Simulation summary

* Li4Cd2P2Se (space group P-3m1): r2SCAN total magnetic moment per atom 0.00 μ_B/atom
* TiB4 (space group R-3m): r2SCAN volumetric mass density 3.62 g cm⁻³, decomposition energy ΔE_d (compound minus competing phases) 408 meV per atom, cohesive energy E_c 6.15 eV/atom, DOS at E_F 0.33 per eV per atom
* YCo2Si2 (space group I4/mmm), (104) surface, no spin: r2SCAN surface energy 2.00 J m-2
* Bi₅AlTiSi₅O₂₁ (space group P1): B3LYP calculated minimum direct energy gap 4.43 eV, volumetric mass density 5.84 g cm⁻³, decomposition energy ΔE_d (compound minus competing phases) 57 meV per atom
* AlPH₄Cl₄ (space group Pnma): r2SCAN+rVV10 cell volume per atom 18.8 Å3/atom
* Cd4ZnO5 (space group I4/m), F on O's site: a hydrogen-like model (on r2SCAN+rVV10's band mass) (remark: a hydrogen-like estimate) donor transition level of the dopant below the conduction-band minimum 0.00 eV, depth of the deepest CTL from the closest band edge 0.00 eV
* Hf₂Al₃C₄ (space group P6₃/mmc), (0001) face: learned potential, on a structure that it relaxed and DFT didn't MLIP adsorption energy of O (MLIP-relaxed structure, no DFT relaxation) -1.62 eV
* RbLi2Bi (space group Pmmn), (001) surface: r2SCAN+rVV10 valence band maximum below the vacuum level 2.04 eV